DFT results

| Compound | Symmetry | Functional | Remark | Result | observed |
|---|---|---|---|---|---|
| cubic PbZrO3 | Pm-3m, cubic | SCAN | - | Poisson's ratio (Hill average) 0.289; longitudinal speed of sound in a polycrystal 5.982 km/s; transverse speed of sound in a polycrystal 3.259 km/s; elastic Debye temperature 446.2 K | - |
| fluorite CdF2 | Fm-3m | PBEsol | - | Poisson's ratio (Hill average) 0.374; longitudinal speed of sound in a polycrystal 4.831 km/s; transverse speed of sound in a polycrystal 2.164 km/s; elastic Debye temperature 307.6 K | Poisson's ratio = 0.36 (fluorite, 295 K, Hill average of single-crystal constants, ultrasonic pulse), longitudinal speed of sound = 4.838 km/s (fluorite, 295 K, Hill average of single-crystal constants, ultrasonic pulse), transverse speed of sound = 2.274 km/s (fluorite, 295 K, Hill average of single-crystal constants, ultrasonic pulse), Debye temperature = 317 K (CaF2 type, 298 K, diffraction, X-ray Debye-Waller factors) |
| ScInO3 | Pm-3m | r2SCAN | - | Poisson's ratio (Hill average) 0.356; longitudinal speed of sound in a polycrystal 6.210 km/s; transverse speed of sound in a polycrystal 2.938 km/s; elastic Debye temperature 418.6 K | - |
| β′-AgZn | Pm-3m, cubic | r2SCAN | - | Poisson's ratio (Hill average) 0.382 | - |
| Mg3Sn | Pm-3m | PBE | - | Poisson's ratio (Hill average) 0.272; longitudinal speed of sound in a polycrystal 4.579 km/s; transverse speed of sound in a polycrystal 2.564 km/s; elastic Debye temperature 300.6 K | - |
| sperrylite (PtAs2) | - | r2SCAN | - | Poisson's ratio (Hill average) 0.236; longitudinal speed of sound in a polycrystal 5.198 km/s; transverse speed of sound in a polycrystal 3.057 km/s; elastic Debye temperature 384.3 K | Debye temperature = 325 K (approximate) |
| orthorhombic HfGeO4 | Cmmm, orthorhombic | PBE | doubtful | Poisson's ratio (Hill average) 0.274; longitudinal speed of sound in a polycrystal 6.767 km/s | - |
| rock-salt ScAs | Fm-3m | r2SCAN | - | Poisson's ratio (Hill average) 0.230; longitudinal speed of sound in a polycrystal 5.961 km/s; transverse speed of sound in a polycrystal 3.530 km/s; elastic Debye temperature 424.7 K | - |